First-principles data

According to HSEsol, interstitial O next to interstitial O in bixbyite In2O3 in Ia-3 (in its lowest form at each charge) (remark: the pair may not be bound; not checked against measurements) has an E(+2/+1) - E_VBM of 0.79 eV, a dε(+2/+1)/dP, referenced to the VBM of -1 meV/GPa and a d[EC − ε(+2/+1)]/dP of 35 meV/GPa.
According to ωB97M-V//ωB97X-D3(BJ), the gas-phase dissociative ionization e⁻ + [Al(NMe2)3]2 → Al(NMe2)3⁺ + Al(NMe2)3 + 2 e⁻ (remark: not checked against measurements) has a minimum energy thermochemically required for the reaction at 0 K of 9.61 eV.
At the r2SCAN+rVV10 level, the reaction In (adatom) + Al (top layer) → In (top layer) + Al (adatom) (incorporation of an adatom) on clean AlN (11-20) facet (1.07 nm² surface cell) shows a d_avg(In–host) for the In adatom's bonds of 2.89 angstrom and an avg. In-host bond distance (top-layer site) of 2.34 angstrom.
At the PBE0-D3(BJ)//ωB97X-D3(BJ) level, the reaction MoOBr2(g) + e⁻ → MoOBr⁺(g) + Br(g) + 2e⁻ (remark: not checked against measurements) shows a minimum energy thermochemically required for the reaction at 0 K of 12.01 eV.
According to harmonic transition-state theory on RPBE//rev-vdW-DF2, the reaction step Ta(NH3)I4(ad) → Ta(NH2)(HI)I3(ad) over ε-TaN(10-11) with nitrogen termination (remark: only an estimate, as no saddle converged) has a log10 of the forward rate constant in s⁻¹ at 200 °C of -5.5, a log10 of the forward rate constant in s⁻¹ at 300 °C of -2.2, a log10 of the forward rate constant in s⁻¹ at 400 °C of 0.1 and a log10 kr (s⁻¹) for the reverse reaction at 300 °C of 6.3.
At the r2SCAN+rVV10 level, the aminated m-HfO2(001) surface with 3.8 bridging NH2 and 3.8 bridging OH groups per nm², following uptake of 3.8 HF molecules per nm² (1.05 nm² surface cell) (remark: a rebuilt layer, which a real surface needn't reach; the starting surface has a lower form) shows a number of back bonds broken in the simulation cell of 4.
According to HSE06, a vacancy of S in free-standing monolayer 2H-MoS2 (remark: such sites, shapes and spins missed their lab check) has a μ_spin, net, at charge +1 of 1 μ_B, a μ_spin, net, at charge 0 of 0.0 μ_B and a μ_spin, net, at charge -1 of 1 μ_B.
At the optB86b-vdW level, the 2D heterojunction of monolayer GaS and polar α-In2Se3-structured monolayer Ga2S3 ((1×1)/(1×1) cell, lattice mismatch taken up by the polar layer, its dipole and fourfold-coordinated side facing GaS) (remark: not checked against measurements) shows a vacuum-aligned VBM (upper-side vacuum) of -5.461 eV and a conduction band minimum relative to the top vacuum level of -3.962 eV.
At the spin-polarized r2SCAN+rVV10 on geometries relaxed without spin level, a tetragonal PbTiO3(001) film (space group P4mm) between two short-circuited RuO2-terminated SrRuO3(001) electrodes (monodomain ferroelectric of 17 cation planes with PbO terminations, biaxially strained by -1%, cubic-perovskite-type SrRuO3 epitaxially strained to it, atomically sharp interfaces) (remark: the same calculation in r2SCAN+rVV10 missed its lab check; sensitive to spin; carriers spilled into the film in r2SCAN+rVV10, so barriers and fields reflect a pinned band edge, not the interface; includes any change in the interface's bonding) shows a change in electron Schottky barrier height on polarization reversal (P away from minus toward the electrode) of 1.41 eV.
At the r²SCAN level, B1 N1 in No. 216 (under [100] uniaxial tensile stress) shows a lateral strain normal to both the tensile axis and [010] at 15% elongation of -1.3 %, a lateral strain normal to both the tensile axis and [010] at 17.5% elongation of -1.3 %, a lateral strain normal to both the tensile axis and [010] at 20% elongation of -1.3 %, a lateral strain normal to both the tensile axis and [010] at 22.5% elongation of -1.1 % and a lateral strain normal to both the tensile axis and [010] at 25% elongation of -0.9 %.
According to CCSD(T)-corrected RPA+rSE//r2SCAN+rVV10, PH3 adsorbed on α-cristobalite SiO2(101) with 4.9 single silanols per nm² (coverage 0.61 per nm², intact) (remark: not checked against measurements) has an adsorption energy, defined as E(adsorbate/surface) − E(surface) − E(free adsorbate) of -0.30 eV.
At the r²SCAN level, Tc on Ga's site in beta-Ga2O3 (on the Ga site with 6 O neighbours at a mean 2.00 Å, net spin 3 μB at charge +1 and 2 μB at charge 0) (remark: the host also self-traps holes; such values missed their lab check) shows a PL FWHM (0 K, hole capture, initial charge 0) of 0.51 eV.